DFT results

## MgCd2Hg2Se5 (C2)
PET-MAD-S 1.6 (machine-learned potential) results
atomic volume: 28.7 A^3/atom

## tetragonal Rb$_2$SrCdP$_2$ (P$\bar{4}$m2)
vdW-DF3-opt2 results
E$_f$: -0.60 eV atom⁻¹

## monoclinic K$_2$In$_2$S$_3$Te (C2), -1% equibiaxial strain in (010)
HSE06 results
first-shell Te bond distance (max.): 2.786 Å
perpendicular strain ε$_⊥$ along the (010) normal: 0.757 %

## rhombohedral Pt$_2$Cu$_3$Ga$_2$ (R3m), [0001] axis strained uniaxially by +1.5%
r2SCAN results
atomic volume: 13.9 A^3/atom